DFT-PBEsol gives a neutral Rh vacancy in Rh4NiZnIn2 (space group P4/mmm) (32-atom cell) a DOS near EF (about ±0.4 eV) of 0.785 states/eV per atom, a degree of spin polarisation around EF of -31.16 %, a total magnetic moment per cell of 6.218 Bohr magnetons and a maximum atom-resolved spin moment of 0.830 Bohr magnetons.
DFT (r2SCAN) predicts that the Co1 Mo1 Ru2(11-20) surface (space group P-6m2) (5.4 Å slab) has an average nearest-neighbour interatomic distance of 2.509 Å, a film thickness measured between the outermost atomic centers of 3.962 Å and a shortest interatomic contact of 2.380 Å.